Simulation summary

## bare TaC(100), recoil ejection of C from the surface, kick along the outward normal to the C atom, which has 5 C-Ta bonds to the surface and is outermost, 0.79 nm² cell at 0 K, one trajectory after a recoil of 9.255 eV
r2SCAN molecular dynamics results
normal kinetic energy of the C atom at 4.48 fs: 8.46 eV
normal kinetic energy of the C atom at 9.33 fs: 6.59 eV
normal kinetic energy of the C atom at 13.99 fs: 4.74 eV
normal kinetic energy of the C atom at 20.88 fs: 2.89 eV
normal kinetic energy of the C atom at 29.58 fs: 1.88 eV
normal kinetic energy of the C atom at 38.38 fs: 1.32 eV